Simulation summary

hybrid DFT (HSE06) gives LuYO3 in P63/mmc a calculated E_g (direct) of 4.81 eV and a calculated E_gap with SO coupling of 4.80 eV.

hybrid DFT (HSE06) gives monoclinic W₂Sr₃O₉ in C2/c, No. 15 a calculated E_g (direct) of 4.45 eV, a calculated E_gap with SO coupling of 4.39 eV, a crystal density of 7.08 g/cm³ and an energy above the lowest-energy combination of other phases of 32 meV atom⁻¹.

hybrid DFT (HSE06) predicts that Cd2TeS in P3m1 has a calculated E_g (direct) of 0.89 eV and a calculated E_gap with SO coupling of 0.60 eV.

hybrid DFT (HSE06) predicts that monoclinic CuGe₂P₃ in Cc, No. 9 has a calculated E_g (direct) of 1.13 eV and a calculated E_gap with SO coupling of 0.65 eV. When CuGe2P3 (E1, F-43m) is measured, the optical gap is 0.9 eV (powder, 300 K, diffuse reflection). When CuGe2P3 (phase not stated) is measured, the band gap is 0.9 eV (298 K).

hybrid DFT (HSE06) gives ilmenite SnCdO₃ in R-3, No. 148 a calculated E_g (direct) of 2.87 eV and a calculated E_gap with SO coupling of 2.79 eV. As measured, it has a band gap of 3.07 eV (ilmenite).

DFT (r2SCAN) predicts that orthorhombic GaCa₂PN₄ in Pmn2₁, No. 31 has a calculated E_g (direct) of 1.76 eV.

hybrid DFT (HSE06) gives monoclinic AlInCu₂Se₂S₂ in C2, No. 5 a calculated E_g (direct) of 1.74 eV and a calculated E_gap with SO coupling of 1.71 eV.

hybrid DFT (HSE06) gives monoclinic ZnCa₅O₆ in C2/m, No. 12 a calculated E_g (direct) of 5.16 eV.